DFT results

amorphous Si76Na24 oxide | r2SCAN+rVV10 (remark: a learned potential made the glass; the cells have voids) | electronic dielectric constant 2.22 | static dielectric constant (electronic + ionic) 5.21
Ta2O5–ZrO2 glass (58.7 mol% Ta2O5, 41.3 mol% ZrO2) | r2SCAN+rVV10 (remark: a learned potential made the glass) | electronic dielectric constant 4.48 | static dielectric constant (electronic + ionic) 21.4